## C3MoNb4Ta [Cm]
r²SCAN results
avg. NN distance at the Mo site (3 neighbors): 2.139 Å